First-principles data

| Compound | Case | Method | Mean Rh-O bond length [Å] | Shortest intermolecular O-H contact [Å] | Shortest intermolecular C-H contact [Å] | Shortest intermolecular H-H contact [Å] | Shortest intermolecular Rh-C contact [Å] |
|---|---|---|---|---|---|---|---|
| Rh(acac)3(s) | molecular crystal, space group P21/c, Z = 4 in the primitive cell, hypothetical structure based on the Cr analogue | rev-vdW-DF2 | 2.007 | 2.28 | 2.74 | 2.20 | 4.33 |